## diamond-cubic Ge (Fd-3m), Si on Ge's site next to interstitial F, at the measured lattice, charge +1, C1 symmetry, local vibrational mode: the 2nd highest of 4, an asymmetric Ge-Si-Ge stretch
r²SCAN results
change in harmonic wavenumber when the defect's silicon-28 atom is replaced by silicon-30: -11.2 cm-1

## monoclinic ZrO₂ (No. 14), Ta–H complex (Ta_Zr–Hᵢ), charge -1, C1 symmetry, local vibrational mode: the 3rd highest of 3
r²SCAN results
change in harmonic vibrational frequency on ¹⁸O labelling of a neighbouring ¹⁶O atom: -4.6 cm-1

## zinc-blende AlAs (F-43m), C on As's site next to interstitial H, charge -2, C2v symmetry, local vibrational mode: the 3rd highest of 14, a bend or wag of H across its bonds to Al and Al
r²SCAN results
harmonic frequency shift on replacing the defect's hydrogen with deuterium: -237.0 cm-1
ν(H)/ν(D) (harmonic, H → D at the defect): 1.419
Δω_harm (¹²C→¹³C at defect C): -0.9 cm-1

## 3C-SiC (No. 216), B–C complex (B_Si–C_Si), 3C polytype, charge +1, Cs symmetry, local vibrational mode: the 2nd highest of 6, mostly of atoms other than the defect's C and B, in a phonon gap
r²SCAN results
remark: its lab check passed, but had no case like this; the structure may be metastable in r2SCAN
Δω_harm (¹²C→¹³C at defect C): -1.0 cm-1

## A-La₂O₃, Al–Y complex (Al_La–Y_La), charge 0, C1 but nearly Cs symmetry, local vibrational mode: the 2nd highest of 4, mostly of atoms other than the defect's Al
r²SCAN results
remark: its lab check passed, but had no case like this
¹⁶O → ¹⁸O isotope shift of the harmonic frequency for an O atom 1.80 Å from the defect Al atom: -20.6 cm-1

## wurtzite GaN (P63mc), S on N's site next to interstitial F, charge 0, Cs symmetry, local vibrational mode: the 6th highest of 7, in a phonon gap
r²SCAN results
remark: its lab check passed, but had no case like this
harmonic frequency shift Δω for ³⁴S substituting for one ³²S at a distance of 2.35 Å from the defect's fluorine: -2.6 cm-1

## cubic ZnSe, H–H complex (Hᵢ–Hᵢ), charge 0, D2d symmetry, local vibrational mode: the 3rd highest of 3, mainly a rattling of the whole H2 molecule
r²SCAN results
harmonic isotopic wavenumber shift for H → D substitution at both H sites of the defect: -171.8 cm-1
harmonic isotopic frequency ratio ω_H/ω_D (D substituted at both H sites of the defect): 1.401